DFT results

| formula | space group | system | method | remark | result |
|---|---|---|---|---|---|
| tetragonal NbSiAs | P4/nmm | on the lattice of NbSiSb | optB88-vdW | without LO-TO splitting | highest Γ-point phonon frequency 310 1/cm |
| hexagonal Y4SnN2S | P-6m2 | - | hybrid DFT (HSE06) | - | ΔH_f -1.6 eV/atom |
| rhombohedral Zr2Mo3Al | R-3m | - | DFT (r2SCAN) | - | phonon-induced electrical resistivity parallel to the basal plane at 300 K 22.19 μΩ cm; ρ_ph(300 K) along c 38.32 μΩ cm; electron-phonon coupling constant λ 0.547; mean free path of electrons at 300 K 4.019 nm |
| NbNiSn | F-43m | at 1.5 GPa | hybrid DFT (HSE06) | - | theoretical energy band gap 0.0 eV |
| ScInPbCl6 | P312 | - | DFT (PBEsol) | without LO-TO splitting | highest Γ-point phonon frequency 270 1/cm |
| cubic Ca3Zn | Pm-3m | - | HISS | - | V/N 34 A^3/atom |
| tetragonal cadmium diarsenide | I4122 | -1.5% uniaxial strain along [110] | PET-OMat-S (machine-learned potential) | - | total energy per atom referenced to zero strain 0.832 meV per atom; longitudinal stress in uniaxial tension (+) or compression (−) -0.675 GPa |
| tetragonal Ag2GaScS4 | I-4 | on the lattice of Ag2GaAlS4 | PBEsol0 | - | theoretical energy band gap 3.6 eV |